Simulation summary

formula & symmetry & system & theory & result \\
\hline
ZrOsTe & F-43m & - & r²SCAN & magnetic moment 0.00 Bohr magnetons per atom \\
β-silicon carbide & - & V$_\text{Si}^{×}$, silicon-rich environment & r²SCAN & defect formation energy 7.57 eV \\
Li$_{8}$Sr$_{8}$Mg$_{2}$Ga$_{8}$Al$_{13}$SiN$_{31}$ & P1 & - & r²SCAN & calculated density 4.25 g/cm^3; atomisation energy per atom 4.64 eV atom⁻¹ \\
Fe$_{2}$GeAs & P2$_{1}$/c & - & r²SCAN & calculated density 7.80 g/cm^3; energy relative to competing phases 71 meV/atom; atomisation energy per atom 4.04 eV atom⁻¹; DOS(E$_{F}$) 0.38 per eV per atom \\